β-Ga2O3 (C2/m), F on O's site next to interstitial H, in its lowest form at each charge
functional: hybrid DFT (HSE06)
remark: not checked against measurements
relaxation volume (charge 0): 7.1 Å³
slope of the formation energy with tensile biaxial strain in the (001) plane (charge 0): -37 meV/%
slope of the formation energy with tensile strain under uniaxial stress along [100] (charge 0): -28 meV/%

corundum (aluminum(III) oxide), arsenic interstitial defect, in the lowest-energy configuration along its migration path
functional: DFT (r2SCAN)
remark: not checked against measurements
relaxation volume (charge -1, Fermi level at the valence band top): 27.4 Å³
relaxation volume (charge -1, Fermi level at the conduction band bottom): 19.5 Å³

zinc-blende GaAs (F-43m), interstitial Zn, in the lowest form on its migration path
functional: DFT-PBEsol
remark: the same calculation in r2SCAN missed its lab check
relaxation volume (charge +2, Fermi level at the valence band top): 18.8 Å³
relaxation volume (charge +2, Fermi level at the conduction band bottom): 53.1 Å³

germanium (P63/mmc, no. 194), Ge-site Pb substitution at the I3 (T2) fault lying in the (0001) plane, defect charge of 0
functional: r2SCAN (VASP)
relaxation volume (far from the fault): 14.7 Å³

hafnium zirconate (Pc, no. 7), germanium substitutional on hafnium, ordered alloy, lowest-energy configuration for each charge state
functional: hybrid DFT (HSE06)
remark: not checked against measurements
relaxation volume (charge +1, Fermi level at the valence band top): 0.2 Å³
relaxation volume (charge +1, Fermi level at the conduction band bottom): 2.0 Å³

rock-salt magnesium monoxide, oxygen-site vacancy, most stable configuration of each charge state
functional: DD-r2SCAN
remark: not checked against measurements
relaxation volume (charge +1, Fermi level at the valence band top): 2.4 Å³
relaxation volume (charge +1, Fermi level at the conduction band bottom): 12.8 Å³

beta-trisilicon tetranitride (P63/m, no. 176), oxygen interstitial defect adjacent to an aluminum substitutional on silicon, most stable configuration of each charge state
functional: DFT (r2SCAN)
remark: not checked against measurements
relaxation volume (charge 0): 7.0 Å³

diamond (carbon), substitutional silicon adjacent to substitutional boron, most stable configuration of each charge state
functional: DD-r2SCAN
relaxation volume (charge +1, Fermi level at the valence band top): 10.0 Å³
relaxation volume (charge +1, Fermi level at the conduction band bottom): 10.9 Å³
slope of the formation energy with tensile biaxial strain in the (001) plane (charge +1, Fermi level at the valence band top): -524 meV/%
slope of the formation energy with tensile strain under uniaxial stress along [110] (charge +1, Fermi level at the valence band top, minimum over orientations): -319 meV/%
slope of the formation energy with tensile strain under uniaxial stress along [110] (charge +1, Fermi level at the valence band top, maximum over orientations): -199 meV/%

aluminium (Fm-3m, no. 225), hydrogen diffusing interstitially, at the top of the highest barrier on the 3D diffusion pathway, 3 Al neighboring H
functional: DFT (r2SCAN)
remark: rough, from a coarse k-mesh
relaxation volume: 3.3 Å³

titanium disilicide (Fddd, no. 70), boron diffusing interstitially, highest-energy transition state of 3D migration, B with 4 Si and 1 Ti neighbors, host Si off-site
functional: DFT (r2SCAN)
remark: rough, from a coarse k-mesh
relaxation volume: 8.7 Å³

polar orthorhombic hafnium(IV) oxide (Pca21, no. 29), hydrogen interstitial defect adjacent to a hydrogen interstitial defect, most stable configuration of each charge state
functional: DD-r2SCAN
remark: the pair may not be bound; not checked against measurements
relaxation volume (charge +2, Fermi level at the valence band top): 3.5 Å³
relaxation volume (charge +2, Fermi level at the conduction band bottom): 7.1 Å³
slope of the formation energy with tensile biaxial strain in the (001) plane (charge +2, Fermi level at the valence band top): -64 meV/%
slope of the formation energy with tensile strain under uniaxial stress along [100] (charge +2, Fermi level at the valence band top): -69 meV/%

monoclinic zirconium(IV) oxide (P21/c, no. 14), tellurium substitutional on oxygen, most stable configuration of each charge state
functional: hybrid DFT (HSE06)
remark: not checked against measurements
relaxation volume (charge +2, Fermi level at the valence band top): 18.6 Å³
relaxation volume (charge +2, Fermi level at the conduction band bottom): 17.5 Å³
slope of the formation energy with tensile biaxial strain in the (001) plane (charge +2, Fermi level at the valence band top): -288 meV/%
slope of the formation energy with tensile strain under uniaxial stress along [100] (charge +2, Fermi level at the valence band top): -129 meV/%

L12 scandium trialuminide, titanium substitutional on aluminum
functional: DFT (r2SCAN)
remark: not checked against measurements
relaxation volume: 6.0 Å³
local moment on the solute: 1.3 μB
change in the total moment from the defect: 2.1 μB
slope of the formation energy with tensile biaxial strain in the (001) plane (minimum over orientations): -75 meV/%
slope of the formation energy with tensile biaxial strain in the (001) plane (maximum over orientations): -19 meV/%
slope of the formation energy with tensile strain under uniaxial stress along [100] (minimum over orientations): -54 meV/%

diamond cubic elemental silicon, hydrogen interstitial defect, in the lowest-energy configuration along its migration path
functional: hybrid DFT (HSE06)
remark: the same calculation in r2SCAN missed its lab check
relaxation volume (charge -1, Fermi level at the valence band top): 0.2 Å³
relaxation volume (charge -1, Fermi level at the conduction band bottom): 3.1 Å³

zinc-blende GeSi (F-43m, no. 216), silicon-site vacancy adjacent to a germanium-site vacancy, ordered alloy, lowest-energy configuration for each charge state
functional: HSEsol
remark: the spin is unsure; not checked against measurements
relaxation volume (charge -2, Fermi level at the valence band top): -30.1 Å³
relaxation volume (charge -2, Fermi level at the conduction band bottom): -24.7 Å³
slope of the formation energy with tensile biaxial strain in the (001) plane (charge -2, Fermi level at the valence band top): 212 meV/%
slope of the formation energy with tensile strain under uniaxial stress along [110] (charge -2, Fermi level at the valence band top, minimum over orientations): 76 meV/%
slope of the formation energy with tensile strain under uniaxial stress along [110] (charge -2, Fermi level at the valence band top, maximum over orientations): 127 meV/%

calcium difluoride (Fm-3m, no. 225), sodium interstitial defect, in the lowest-energy configuration along its migration path
functional: hybrid DFT (HSE06)
remark: not checked against measurements
relaxation volume (charge +1, Fermi level at the valence band top): 9.1 Å³
relaxation volume (charge +1, Fermi level at the conduction band bottom): 21.3 Å³

face-centered cubic gold, monovacancy, in the lowest-energy configuration along its migration path
functional: RPBE
remark: the same calculation in PBEsol missed its lab check
relaxation volume: -7.7 Å³

fluorite-type cobalt disilicide (Fm-3m, no. 225), platinum substitutional on cobalt
functional: DFT (r2SCAN)
remark: not checked against measurements
relaxation volume: 9.1 Å³
slope of the formation energy with tensile biaxial strain in the (001) plane: -89 meV/%
slope of the formation energy with tensile strain under uniaxial stress along [100]: -28 meV/%

wurtzite gallium mononitride, nitrogen self-interstitial adjacent to an oxygen substitutional on nitrogen, most stable configuration of each charge state
functional: DD-r2SCAN
remark: not checked against measurements
relaxation volume (charge 0): 10.2 Å³
slope of the formation energy with tensile biaxial strain in the (001) plane (charge 0): -106 meV/%
slope of the formation energy with tensile strain under uniaxial stress along [100] (charge 0, minimum over orientations): -54 meV/%
slope of the formation energy with tensile strain under uniaxial stress along [100] (charge 0, maximum over orientations): 2 meV/%

cubic indium monophosphide (F-43m, no. 216), indium-site vacancy adjacent to a nitrogen substitutional on phosphorus, most stable configuration of each charge state
functional: DFT (r2SCAN)
relaxation volume (charge -2, Fermi level at the valence band top): -30.4 Å³
relaxation volume (charge -2, Fermi level at the conduction band bottom): -57.8 Å³
slope of the formation energy with tensile biaxial strain in the (001) plane (charge -2, Fermi level at the valence band top, minimum over orientations): 100 meV/%
slope of the formation energy with tensile biaxial strain in the (001) plane (charge -2, Fermi level at the valence band top, maximum over orientations): 126 meV/%
slope of the formation energy with tensile strain under uniaxial stress along [110] (charge -2, Fermi level at the valence band top, minimum over orientations): 30 meV/%
slope of the formation energy with tensile strain under uniaxial stress along [110] (charge -2, Fermi level at the valence band top, maximum over orientations): 96 meV/%

3C-carborundum, rhodium substitutional on silicon, most stable configuration of each charge state
functional: DD-r2SCAN
remark: the spin is unsure; not checked against measurements
relaxation volume (charge -1, Fermi level at the valence band top): 6.3 Å³
relaxation volume (charge -1, Fermi level at the conduction band bottom): 6.6 Å³
slope of the formation energy with tensile biaxial strain in the (001) plane (charge -1, Fermi level at the valence band top, minimum over orientations): -192 meV/%
slope of the formation energy with tensile biaxial strain in the (001) plane (charge -1, Fermi level at the valence band top, maximum over orientations): -89 meV/%
slope of the formation energy with tensile strain under uniaxial stress along [110] (charge -1, Fermi level at the valence band top, minimum over orientations): -102 meV/%
slope of the formation energy with tensile strain under uniaxial stress along [110] (charge -1, Fermi level at the valence band top, maximum over orientations): -47 meV/%

alpha-quartz GeO2 (P3121), Al on Ge's site, in its lowest form at each charge
functional: HSEsol
remark: not checked against measurements
relaxation volume (charge +1, Fermi level at the valence band top): 2.9 Å³
relaxation volume (charge +1, Fermi level at the conduction band bottom): 10.0 Å³

fcc iridium (Fm-3m, no. 225), monovacancy adjacent to substitutional platinum, in the lowest-energy configuration along its migration path
functional: DFT-PBEsol
remark: this method missed its lab check
relaxation volume: -4.3 Å³

Ti2AlC (P63/mmc), B migration by the interstitial mechanism, at the highest saddle for diffusion within the (001) plane, B next to 3 Al and 2 Ti, host Al displaced off the lattice sites
functional: DFT (r2SCAN)
remark: rough, from a coarse k-mesh
relaxation volume: -0.2 Å³

Ru2Si (Pnma), off-center O on Ru's site, the 4c Ru site whose nearest neighbor is Si at 2.45 Å
functional: DFT (r2SCAN)
relaxation volume (192-site supercell): 0.1 Å³
distance from the defect atom to the nearest Si atom: 1.77 Å
displacement of the O defect atom from the center of its site: 1.05 Å
Bader charge of the O defect atom: -1.24 e

A-type lanthanum sesquioxide, zirconium substitutional on lanthanum, most stable configuration of each charge state
functional: DFT (r2SCAN)
remark: not checked against measurements
relaxation volume (charge +1, Fermi level at the valence band top): -9.0 Å³
relaxation volume (charge +1, Fermi level at the conduction band bottom): -8.7 Å³
slope of the formation energy with tensile biaxial strain in the (001) plane (charge +1, Fermi level at the valence band top): 134 meV/%
slope of the formation energy with tensile strain under uniaxial stress along [100] (charge +1, Fermi level at the valence band top, minimum over orientations): 7 meV/%
slope of the formation energy with tensile strain under uniaxial stress along [100] (charge +1, Fermi level at the valence band top, maximum over orientations): 63 meV/%

W (Im-3m), Cd on W's site
functional: DFT-PBEsol
remark: this method missed its lab check
relaxation volume: 2.5 Å³
slope of the formation energy with tensile biaxial strain in the (110) plane: -58 meV/%
slope of the formation energy with tensile strain under uniaxial stress along [100]: -22 meV/%

columbium (Im-3m, no. 229), substitutional boron
functional: DFT (r2SCAN)
relaxation volume (216-site supercell): -11.6 Å³
distance from the defect atom to the nearest Nb atom: 2.51 Å
displacement of the B defect atom from the center of its site: 0.34 Å
Bader charge of the B defect atom: -1.25 e

hcp titanium, substitutional ruthenium
functional: RPBE
remark: the same calculation in PBEsol missed its lab check
relaxation volume: -4.5 Å³
slope of the formation energy with tensile biaxial strain in the (001) plane: 17 meV/%
slope of the formation energy with tensile strain under uniaxial stress along [100] (minimum over orientations): -56 meV/%
slope of the formation energy with tensile strain under uniaxial stress along [100] (maximum over orientations): 36 meV/%

rutile SnO2 (P42/mnm), Cu on Sn's site, in its lowest form at each charge
functional: hybrid DFT (HSE06)
remark: not checked against measurements
relaxation volume (charge +1, Fermi level at the valence band top): -2.0 Å³
relaxation volume (charge +1, Fermi level at the conduction band bottom): 6.8 Å³

sinoite (disilicon dinitride oxide), zinc substitutional on silicon, most stable configuration of each charge state
functional: HSEsol
remark: not checked against measurements
relaxation volume (charge 0): 8.2 Å³

C-type scandium sesquioxide, hydrogen interstitial defect adjacent to an oxygen-site vacancy, most stable configuration of each charge state
functional: hybrid DFT (HSE06)
remark: not checked against measurements
relaxation volume (charge -1, Fermi level at the valence band top): 2.8 Å³
relaxation volume (charge -1, Fermi level at the conduction band bottom): 1.5 Å³
slope of the formation energy with tensile biaxial strain in the (001) plane (charge -1, Fermi level at the valence band top, minimum over orientations): -61 meV/%
slope of the formation energy with tensile biaxial strain in the (001) plane (charge -1, Fermi level at the valence band top, maximum over orientations): -12 meV/%
slope of the formation energy with tensile strain under uniaxial stress along [110] (charge -1, Fermi level at the valence band top, minimum over orientations): -37 meV/%
slope of the formation energy with tensile strain under uniaxial stress along [110] (charge -1, Fermi level at the valence band top, maximum over orientations): -3 meV/%